Computed values

According to DFT-r2SCAN, NdAg2Si2 [I4/mmm, #139] has a CIE L* of 73, a CIE a* of 3, a CIELAB b* of 0.00 and a chroma C* of 3.
At the DFT-r2SCAN level, EuZnPH [P63mc] shows a CIE L* of 59, a CIE a* of 0.00, a CIELAB b* of -8 and a chroma C* of 8.
According to DFT-r2SCAN, Cu3Au4Zn2 [C2/m, #12] has a CIE L* of 88, a CIE a* of 7, a CIELAB b* of 20 and a chroma C* of 21.
At the r²SCAN+rVV10 level, Ba2NiIrSi2 [P-4m2] shows a CIE L* of 72, a CIE a* of 2, a CIELAB b* of 12 and a chroma C* of 12.
At the DFT-r2SCAN level, Sr2Rh5Bi4 [Fmmm, #69] shows a CIE L* of 75, a CIE a* of -1, a CIELAB b* of 3 and a chroma C* of 3.
According to DFT-r2SCAN, Yb2Pb [P6_3/mmc, #194] has a CIE L* of 79, a CIE a* of -5, a CIELAB b* of -1 and a chroma C* of 5.
At the DFT-r2SCAN level, VCrB [Pnma, #62] shows a CIE L* of 79, a CIE a* of 2, a CIELAB b* of 0.00 and a chroma C* of 2.
According to r²SCAN+rVV10, CaLa2As2 [P4/mbm, #127] has a CIE L* of 64, a CIE a* of 0.00, a CIELAB b* of -3 and a chroma C* of 3.
According to DFT-r2SCAN, PuZrAs2 [R-3m, #166] has a CIE L* of 70, a CIE a* of 2, a CIELAB b* of 1 and a chroma C* of 3.
At the DFT-r2SCAN level, BaCu3In2 [Cmcm, #63] shows a CIE L* of 82, a CIE a* of 2, a CIELAB b* of 3 and a chroma C* of 4.
According to r²SCAN+rVV10, Y8Te4SeS3 [R-3m] has a CIE L* of 71, a CIE a* of 1, a CIELAB b* of 18 and a chroma C* of 18.
At the DFT-r2SCAN level, ZrTiTe [Pnma, #62] shows a CIE L* of 78, a CIE a* of 0.00, a CIELAB b* of 1 and a chroma C* of 1.